Computed values

With a mean-field microkinetic model on r²SCAN+rVV10//rev-vdW-DF2 (worse than guessing on published processes), we obtain for thermal Rh ALD (CpRh(COD) + H2) on Rh(100) (doses: 10 Pa for 2 s then 100 Pa for 10 s, with 5 s purges, cod: 1,5-cyclooctadiene) (remark: this model missed its lab check; the model has no sink for the precursor's carbon, so any that stays limits growth; no growth of Rh; that may be false, as this functional puts deposition too far uphill) a net Rh deposition per ALD cycle at 100 °C of 0.0051 atoms/nm² and a net Rh deposition per ALD cycle at 200 °C of 0.00 atoms/nm².